Calculated properties

Formula, Space group, Case, Method, Remark, Result
Pd2Al3, P-3m1, Pd on Al's site paired with one Al vacancy, r²SCAN, this method missed its lab check on diffusion in compounds; its lowest form is 2 × Al vacancy plus Pd interstitial; a lower path may exist, "migration energy along c, referenced to the lowest-energy metastable state on the migration path 1.09 eV; activated-state energy for defect transport in the c direction, measured from the unreconstructed structure 0.91 eV"
scandium silicide (ScSi), "Cmcm, orthorhombic", Si_Sc-V_Sc pair, GGA-PBEsol, the same calculation in r2SCAN missed its lab check on diffusion in compounds; its lowest form is 2 × Sc vacancy plus Si interstitial; a lower path may exist, "migration energy along b, referenced to the lowest-energy metastable state on the migration path 1.92 eV; saddle-point energy relative to the unreconstructed defect, along b 1.98 eV; migration barrier along c 1.76 eV; Q∥c (formation plus migration), stoichiometric crystal at 300 °C 6.44 eV; migration energy along c, referenced to the lowest-energy metastable state on the migration path 1.69 eV; activated-state energy for defect transport in the c direction, measured from the unreconstructed structure 1.76 eV"
ruthenium silicide (Ru2Si), "Pnma, orthorhombic", Ru_Si-V_Si pair, RPBE, the same calculation in r2SCAN missed its lab check on diffusion in compounds; its lowest form is Ru vacancy plus 2 × Ru on Si's site; a lower path may exist, "migration energy along b, referenced to the lowest-energy metastable state on the migration path 2.95 eV; saddle-point energy relative to the unreconstructed defect, along b 2.88 eV; migration barrier along c 3.49 eV; Q∥c (formation plus migration), stoichiometric crystal at 300 °C 6.45 eV; migration energy along c, referenced to the lowest-energy metastable state on the migration path 3.23 eV; activated-state energy for defect transport in the c direction, measured from the unreconstructed structure 2.95 eV"